Simulation summary

Crystal  Space group  Theory  Adsorption energy of S by HSE06 [eV]
L12 Cu3Al (111) surface  -  the study of adsorption in HSE06 (starting from r2SCAN's structures)  -1.15
Zn2SnGeN4 (010) surface  Pc  the study of adsorption in HSE06 (starting from r2SCAN+rVV10's structures)  -0.15
ordered Sr2Ge0.5Si0.5 (0001) surface  R-3m  the study of adsorption in HSE06 (starting from r2SCAN's structures)  -1.97